Simulation summary

DFT-r2SCAN predicts that V3NiC in P21/m has a magnetic moment of 0.04 μB per atom.
r2SCAN+rVV10 gives CrVSe<sub>5</sub> in P2<sub>1</sub>/m a magnetic moment of 0.00 μB per atom.
DFT-r2SCAN predicts that LaCo<sub>2</sub>Ru in R-3m has a magnetic moment of 0.00 μB per atom.
DFT-r2SCAN gives Ra2NiN2 in I4/mmm a magnetic moment of 0.00 μB per atom.
DFT-r2SCAN predicts that Li5PtO4 in P-1 has a magnetic moment of 0.00 μB per atom.
DFT-r2SCAN predicts that TaCoRh in P6<sub>3</sub>/mmc has a magnetic moment of 0.00 μB per atom.
DFT-r2SCAN predicts that HfZrMnRu in P4mm has a magnetic moment of 0.48 μB per atom.
r2SCAN+U gives Ag3UBr2F6 in C2/m a magnetic moment of 0.08 μB per atom.
DFT-r2SCAN predicts that Ti<sub>3</sub>PdPt<sub>2</sub>Zn<sub>2</sub>Al in Amm2 has a magnetic moment of 0.05 μB per atom.
DFT-r2SCAN gives Ca<sub>3</sub>Y in R-3m a magnetic moment of 0.00 μB per atom.
DFT-r2SCAN predicts that HfFe<sub>2</sub>Al<sub>5</sub> in I4/mmm has a magnetic moment of 0.56 μB per atom.
r2SCAN+U predicts that cubic perovskite TlCoF<sub>3</sub> has a magnetic moment of 0.00 μB per atom.
DFT-r2SCAN predicts that NaMnVSe<sub>3</sub> in P2<sub>1</sub>/m has a magnetic moment of 0.00 μB per atom.
r2SCAN+U gives RaMn<sub>2</sub>O(PO<sub>4</sub>)<sub>2</sub> in C2 a magnetic moment of 0.57 μB per atom.
DFT-r2SCAN predicts that Nb<sub>6</sub>VCr in I4/mmm has a magnetic moment of 0.01 μB per atom.
r2SCAN+U gives SrFe<sub>3</sub>(PO<sub>4</sub>)<sub>3</sub> in Imma a magnetic moment of 0.00 μB per atom.